DFT results

BaSn2O5 [Immm] by DFT (r2SCAN) -> net magnetic moment 0.0 μB/atom
HfOSe [P2₁3] by r2SCAN+rVV10 -> net magnetic moment 0.0 μB/atom
ZnGeC [P1] by DFT (r2SCAN) -> net magnetic moment 0.0 μB/atom
CoRhBi3 [Cmmm] by r2SCAN+rVV10 -> net magnetic moment 0.0 μB/atom
AuIrO4 [P-1] by DFT (r2SCAN) -> net magnetic moment 0.0 μB/atom
NiSnTe₃ [P3] by r2SCAN+rVV10 (remark: the magnetic order is undecided) -> net magnetic moment 0.0 μB/atom
W3S7 [P63cm] by r2SCAN+rVV10 -> net magnetic moment 0.0 μB/atom
Nb2FeCo [Cm] by DFT (r2SCAN) -> net magnetic moment 0.3 μB/atom
GaNbO₂ [P6₃/mmc] by DFT (r2SCAN) -> net magnetic moment 0.0 μB/atom
WC-type VN [P-6m2] by DFT (r2SCAN) -> net magnetic moment 0.0 μB/atom
Nb₁₀V₁₄InSn₇H₂ [Cmmm] by DFT (r2SCAN) -> net magnetic moment 0.0 μB/atom
YRhZnSi [Pmmm] by DFT (r2SCAN) -> net magnetic moment 0.0 μB/atom